Computed values

Within r²SCAN, an O vacancy with added H and OH near the interface of SiO2 on Si(001) (model 3) (0.4 Å into the amorphous SiO2 from interface 1) (remark: one site in one model; its depth differs with its charge; this method missed its lab check) is found to have an O-H bond length, charge state 0 of 0.970 Å, a ν̃_harm(O-H), charge state 0 of 3568 cm^-1, an anharmonically corrected O-H stretching frequency, q = 0 of 3322 cm^-1, a harmonic O–D stretching frequency, charge state 0 of 2597 cm^-1 and an anharmonic O-deuterium stretching vibrational frequency in the 0 charge state of 2467 cm^-1.

Within r²SCAN+rVV10, an S vacancy plus H close to the interface between amorphous HfO2 and a WS2 monolayer (interface 1, 1.5 Å deep in the monolayer WS2) (remark: one site in one model; the passivant doesn't stay bonded at the defect; its depth differs with its charge; this method missed its lab check) is found to have an O-H bond length, charge state +1 of 0.971 Å, a ν̃_harm(O-H), charge state +1 of 3561 cm^-1, an anharmonically corrected O-H stretching frequency, q = +1 of 3309 cm^-1, a harmonic O–D stretching frequency, charge state +1 of 2593 cm^-1 and an anharmonic O-deuterium stretching vibrational frequency in the +1 charge state of 2459 cm^-1.